## a free-standing (101) film of 8 cation layers cut from polar orthorhombic (Pca21) Hf0.5Zr0.5O2, polar axis c, Hf and Zr in alternate planes, with 3 HCl taken up on each face per 37 Å² cell
LDA on r²SCAN+rVV10 geometries results
remark: not checked against measurements; includes the effect of the field from its faces' net charge; the bare film is only metastable; it may have no barrier to the lower form; only metastable
[E(slab + n HCl) − E(bare slab) − n E(HCl)]/n: -1.743 eV

## unsupported (011) nanosheet comprising 8 cationic layers of orthorhombic Pca21-ZrO₂, bulk polarization along c, N in place of O on the positive termination and H⁺ bound to the negative one, 1 of each per 38 Å² cell
LDA on r²SCAN+rVV10 geometries results
remark: not checked against measurements; the bare film is only metastable
reaction energy ΔEr of the bare film with NH₃, releasing H₂O, per pair of charges placed on the faces (negative if exothermic): 0.376 eV

## unsupported (101) nanosheet comprising 12 cationic layers of orthorhombic Pca21-HfO₂, P ∥ c, 1×2 cell, 1 O²⁻ moved (P− face → P+ face) per 73 Å²
r²SCAN+rVV10 results
remark: not checked against measurements; the bare film is only metastable
reaction energy ΔEr for placing charges on the bare slab's two surfaces (per pair, exothermic if negative): -3.147 eV
IE shift vs. bare film (from bulk Ev, avg. of both faces): 0.10 eV

## a free-standing (0001) film of 6 cation layers cut from wurtzite (P63mc) ZnO, 2×2 cell, with 4 × (F⁻ added on the positive face and H⁺ added on the negative face) per 36 Å² cell
r²SCAN+rVV10 results
remark: not checked against measurements; the relaxation didn't fully converge; unsure, as the film's gap is nearly or fully closed in r2SCAN+rVV10; without spin, though a triplet is lower in r2SCAN+rVV10; includes the effect of the field from its faces' net charge; the bare film is only metastable
HF uptake energy of the bare film, normalised to the number of charge pairs placed on its faces (negative if favourable): -1.102 eV

## a free-standing (0001) film of 6 cation layers cut from wurtzite (P63mc) AlN, 2×2 cell, with 1 × (Cl⁻ added on the positive face and H⁺ added on the negative face) per 33 Å² cell, faces named by its polarization as cut
r²SCAN on r²SCAN+rVV10 geometries results
remark: not checked against measurements; the film left that phase as it relaxed, and what it became depends on the search; the bare film is only metastable
HCl uptake energy of the bare film, normalised to the number of charge pairs placed on its faces (negative if favourable): -9.356 eV